Crystal & Space group & System & Method & Remark & Result \\
\hline
SnS-type monolayer of SnSiSe$_{2}$ (Si and Se above, Sn and Se below) & - & relaxed from a polar start & r²SCAN+rVV10 & not checked against measurements; another form is lower than the polar one & lattice parameter (armchair) 4.825 angstrom; unit-cell length along the zig-zag direction 3.782 angstrom; out-of-plane distance Δz between the two surface atomic planes 2.77 angstrom; armchair-axis polar displacement δ of the metal atoms 0.638 angstrom; electric potential of the vacuum above relative to the vacuum below -0.875 V \\
o-HfO$_{2}$ & Pca2$_{1}$, #29 & defect pair of a Hf vacancy and interstitial H, charge -1, C1 symmetry, local vibrational mode: the 3rd highest of 3, mainly a stretch of O-O & HSE06 at r²SCAN's lattice & its lab check passed, but had no case like this & wave number within the harmonic approximation 939 cm⁻¹ \\
α-cristobalite SiO$_{2}$(101) surface with 4.9 single silanols/nm² & - & etch step (*O)SiF(CH3)2 + H2O(g) → *OH + SiF(CH3)2(OH)(g) (H2O breaking the last Si-O back bond), 1.63 nm² cell & rev-vdW-DF2//r²SCAN+rVV10 & r2SCAN+rVV10 missed its lab check on barriers & reaction barrier measured from the adsorbed initial state 1.45 eV; E$_{TS}$ (relative to separated reactants) 0.82 eV; reverse barrier height measured from the adsorbed product state 1.17 eV \\
Mg at the coincidence interface of Rh(111) with two sheets of graphene & - & one solute atom per 0.81 nm², matched at 13:16 surface cells, rotated by 13.9°, graphene strained by -1.6% and -1.6% & rev-vdW-DF2 & the same calculation in r2SCAN missed its lab check; an idealized interface, with no sites tried inside the graphene & Rice-Wang change in cleavage work per impurity atom (negative when embrittling), impurity left on the Rh side of the cleaved interface -0.12 eV \\
amorphous In-Ga-Zn oxide (In:Ga:Zn = 4:2:3) & - & Zn atom (bonded to 4 O; 3.45 Å from the defect) at an O vacancy (charge 0; the missing O was bonded to 1 In, 1 Ga and 2 Zn; nearest metals Ga at 1.5 Å, Zn at 1.7 Å, Zn at 2.1 Å, In at 2.4 Å and Zn at 3.4 Å) & r2SCAN & such values missed their lab check; a learned potential made the glass & electric quadrupole interaction constant C_Q(⁶⁷Zn) 6.8 MHz; asymmetry η$_{Q}$ of the quadrupole coupling tensor 0.35 \\
aqueous cleavage of the In-O bond of In(OH)2(H2O)-OZn(OH)(H2O)2 (a cluster model of an oxide of In, Ga, Zn or Sn, such as IGZO or ITO) by oxalic acid & - & 3 further explicit waters, etchant at 1 mol/L, a path on which the metal first binds the new group & ωB97M-V/SMD//B3LYP-D4 & this method missed its lab check; includes the metal's uptake of water; the metal may hold too few waters; forms with a further bridge, which can be much lower, were left out & Gibbs free energy change at 25 °C from the separated reactants to transition state 1 (In-O bond-forming step) -73.0 kJ/mol; Gibbs energy change at 25 °C from the separated reactants to the first intermediate (bond uncleaved, metal bearing a new group other than water) -100.1 kJ/mol; Gibbs free energy of TS2 (In–O bond formation) relative to the separated reactants at 25 °C -93.4 kJ/mol; free energy of intermediate 2, with the bond unbroken and a new non-aqua ligand on the metal centre, relative to the isolated reactants at 25 °C -124.9 kJ/mol; free energy of the third transition state (In-O bond breaking with hydrogen transfer) with respect to the isolated reactants at 25 °C -73.5 kJ/mol \\
AlClF$_{2}$* → AlClF* + F* on the Al-terminated Ni$_{2}$Al$_{3}$(10-11) surface & - & - & r²SCAN+rVV10//rev-vdW-DF2 & this method puts whole depositions too far uphill & reaction energy at infinite separation of the adsorbed species 0.43 eV \\
intermediate minimum on the reaction profile for Ge–O scission by the F⁻ anion in the water-solvated GeO$_{2}$ model cluster Ge(OH)$_{3}$-OGe(OH)$_{3}$ & - & 6 further explicit waters, etchant at 1 mol/L, associative path; at this point: adduct & ωB97M-V/SMD//B3LYP-D4 & - & Wiberg bond index of the Ge–O bond to the leaving group 0.57; IAO-derived charge of the germanium center 1.76 e; intrinsic atomic orbital (IAO) charge of the departing oxygen -0.94 e; Wiberg bond order (WBO) of the new germanium–fluorine bond 0.47 \\
In$_{2}$O$_{3}$ (amorphous) & - & In atom (bonded to 5 O; 2.66 Å from the defect) at an O vacancy (charge +2; the missing O was bonded to 4 In; nearest metals In at 2.5 Å, In at 2.5 Å, In at 2.5 Å, In at 2.7 Å and In at 3.5 Å) & r2SCAN & not checked against measurements; a learned potential made the glass; without the cell's charged background, about 0.2 eV higher per unit of positive charge; with the core hole its sign may differ & initial-state In 1s binding energy relative to the average for indium in the defect-free film 0.26 eV; initial-state In 1s core-level binding energy shift relative to the same atom in the defect-free structure 0.38 eV \\
hexagonal La$_{2}$O$_{3}$ & P-3m1, #164 & La-site Y, charge +1, spin 1/2, about C1 symmetry & HSE06 & - & total spin-up minus spin-down population of the La atoms -0.01 electrons; total spin-up minus spin-down population of the O atoms 1.02 electrons; total spin-up minus spin-down population of the Y atoms 0.00 electrons \\
NiSi2 & Fm-3m & Ca on Ni's site, rich limits set by the pure elements or spontaneous vacancies, ignoring other compounds & RPBE on r²SCAN geometries & not checked against measurements & solution energy of Ca under Ni-rich conditions, relative to bulk Ca 5.15 eV; solution energy of Ca under Si-rich conditions, relative to bulk Ca 4.21 eV \\
c-Si & - & defect pair of S at a substitutional site and S at a substitutional site, charge +1, spin 1/2, about D3d symmetry, nucleus: Si with 4 Si at 2.35 to 2.37 Å, 3.8 Å from the atom with the most spin, mean of 12 alike & r²SCAN on HSE06 geometries & probably depends on the cell's size; sensitive to the k-mesh & net unpaired spin inside the atomic Voronoi polyhedron 0.009 electrons \\
m-ZrO$_{2}$ & - & Zr-site Nb, charge -1, spin 1, about C1 symmetry, nucleus: Zr with 7 O at 2.05 to 2.29 Å, 3.43 Å from the atom with the most spin & r²SCAN on HSE06 geometries & not checked against measurements & e²qQ/h (⁹¹Zr) -20.2 MHz \\
HCHO on the dmpd-covered Ru(0001) surface (1.3 dmpd nm⁻²) & - & 1.59 nm² cell, dmpd: 2,4-dimethylpentadienyl & RPBE//rev-vdW-DF2 & the same calculation in rev-vdW-DF2 missed its lab check on clean surfaces; the clean surface's cell may differ in width & adsorption energy difference from the bare surface (positive if weaker) -0.02 eV \\
an As dangling bond (backed by one As, one Ga and one In) near the interface of Al2O3 on As-terminated In0.5Ga0.5As(001) & - & 1.4 Å into the In0.5Ga0.5As from interface 2, the lower As-terminated (001) face of In0.5Ga0.5As against Al2O3, total charge 0, reaction: among the atoms of As• + H2S, a step that forms As-S & LC-ωPBE & one path at one site in one model; a more direct path may be much lower; a doubtful saddle; no saddle lies above both ends; not checked against measurements & barrier height for the reverse reaction 0.18 eV \\
C & Fd-3m, #227 & Zn at a substitutional site, net spin 1 μB at charge -1 and 0 μB at charge -2 & HSE06 & such energies were too low in their lab check & vertical emission energy for recombination of a conduction band electron with the defect in charge state -1 2.14 eV; E$_{opt}$ (vertical), electron photoionization to the conduction band from charge -2 2.44 eV; vertical photoluminescence energy for hole capture at charge -2 2.85 eV; vertical valence-band-to-defect transition energy, initial charge -1 3.16 eV \\